Simulation summary

Within r2SCAN with HSE06 band edges, the oxygen self-interstitial (O_i) in ordered Sr0.25Ca0.75O (space group Pm-3m) (remark: further charges may be stable) is found to have a ZPL position for hole capture by a center of charge -2 of 2.84 eV, a reorganisation energy λ for hole capture by a centre of charge -2 of 1.25 eV, a mean phonon energy E_ph for capture of a hole by the -2 charge state of 47 meV, a Huang–Rhys factor (lower bound) for hole capture in the -2 charge state of 26.8, a ΔE_b (classical, nonradiative hole capture, q = -2) of 0.51 eV and a vertical emission energy for radiative hole capture by the -2 state of 1.59 eV. Within r2SCAN+rVV10, tantalum trisulfide (space group P21/m) is found to have a calculated bandgap of 0.00 eV. Experimentally, TaS3 (orthorhombic, C2221) has a band gap of 0.14 eV (Peierls (CDW) gap, low-temperature state below 215 K, resistivity vs temperature). The copper vacancy (V_Cu) in CuBSeS (space group Cc) (optimal growth conditions for forming the defect) was studied in r2SCAN with HSE06 band edges, where its midgap formation energy equals -0.61 eV. Within r2SCAN, a (10-11)-oriented SrZn5 surface (space group P6/mmm) (outermost layer Zn, subsurface Zn and Zn) is found to have a workfunction of 4.21 eV. Within HSE06, substitutional fluorine on the tellurium site (F_Te) in Cu2ZrTe3 (space group C2/m) (4i Wyckoff site with reduced coordinates (0.42, 0, 0.64)) is found to have a (+1/0) CTL above the VBM of 0.24 eV and a (+1/0) CTL below the CBM of 0.06 eV. Paired Al-on-Ni and Ni-on-Al antisites in NdNi2Al3 (space group P6/mmm) (charge: 0) was studied in r2SCAN, where its site-exchange energy for two neighboring atoms equals 0.86 eV. a (111)-oriented Fe3Pt surface (space group Fm-3m) (outermost layer a half layer of Fe, subsurface Fe and Pt) was studied in r2SCAN, where its out-of-plane displacement of outer iron atoms (positive away from the slab centre) equals -0.30 Å. Within r2SCAN with HSE06 band edges, O vacancy in Mg2Ti3O8 (space group P63mc) (site 6c at 0.16 0.84 0.27) (remark: further charges may be stable) is found to have a ZPL position for hole capture by a center of charge +1 of 3.38 eV, a reorganisation energy λ for hole capture by a centre of charge +1 of 0.74 eV, a mean phonon energy E_ph for capture of a hole by the +1 charge state of 75 meV, a Huang–Rhys factor (lower bound) for hole capture in the +1 charge state of 9.9, a ΔE_b (classical, nonradiative hole capture, q = +1) of 2.37 eV and a vertical emission energy for radiative hole capture by the +1 state of 2.65 eV. Within r2SCAN with HSE06 band edges, the sulfur vacancy (V_S) in TlAlGeS3 (space group P21/m) (on the 2e position, fractional coordinates 0.64, 0.25, 0.4) (remark: further charges may be stable) is found to have a (+1/0) CTL above the VBM of 0.40 eV and a (+1/0) CTL below the CBM of 0.71 eV. Within r2SCAN, a (10-1)-oriented monoclinic lanthanum disulfide surface (outermost layer La, subsurface S, from the bulk band edges) is found to have an IP of 4.65 eV. Within r2SCAN+rVV10 with HSE06 band edges, Te on Hf's site in Hf2TeS6 (space group C2/m) (in the growth that favours it most) (remark: further charges may be stable) is found to have a defect formation energy at the valence band maximum (q = +1) of 0.31 eV and a defect formation energy at the valence band maximum (q = 0) of 0.15 eV. Within r2SCAN, the (112) surface of LaRhP (space group I41md) (ending in Rh over La and, on the other side, ending in P over La) is found to have a γ_avg of 1.10 J/m2 and a half the trace of the mean surface stress tensor (tensile positive) of 1.0 N/m.